DFT results

We ran ωB97X-D3(BJ) on gaseous NbCl4(NEtMe) (name: tetrachloro(ethylmethylamido)niobium) and found that its shortest distance from the central niobium atom to a ligand chlorine atom is 2.298 Å, its longest center-to-ligand Nb–Cl distance is 2.340 Å, its distance between Nb and N is 1.878 Å, its smallest ∠(Cl–Nb–Cl) is 87 deg, its largest Cl–Nb–Cl bond angle is 170 deg and its minimum bond angle θ(Cl–Nb–N) is 95 deg.